Calculated properties

diamond cubic elemental silicon, Ru<sub>i</sub>, charge 0, spin 1, about Td symmetry, nucleus: Si with 4 Si at 2.35 to 2.39 Å and 1 Ru at 2.74 Å, 2.74 Å from the atom with the most spin, mean of 6 alike / PBEsol on HSE06 geometries / integrated spin magnetization in the atom's Voronoi volume: 0.024 electrons
GaMe3 adsorbed on bare monoclinic ZrO2(-111), coverage 0.75 per nm², intact / RPA+rSE@PBEsol//r²SCAN+rVV10 (remark: not checked against measurements) / adsorbate binding energy E<sub>b</sub> (more negative = stronger binding): -1.48 eV